Calculated properties

tetragonal CrFeNi2 (#119) / r2SCAN meta-GGA / magnetisation: 0.097 T / spin polarisation at Fermi level: -53 %
tetragonal SrCa4Au5 (#123) / r2SCAN meta-GGA / states at the Fermi level: 0.66 per eV per atom
triclinic C20H18N4O12S2 (#2) / r2SCAN+rVV10 / electron mass (at 19° from [110]): 2.6 m_e / electron mass (at 7° from [1−10]): 3.4 m_e
orthorhombic YScGa2 (#38) / r2SCAN meta-GGA (remark: metallic, and in good metals electrons carry most of the heat) / bulk over shear modulus: 1.56 / longitudinal sound speed: 5.23 km/s / transverse sound speed: 3.07 km/s / mean sound speed: 3.41 km/s / Debye temperature: 362 K / minimum lattice thermal conductivity: 0.81 W/(m K)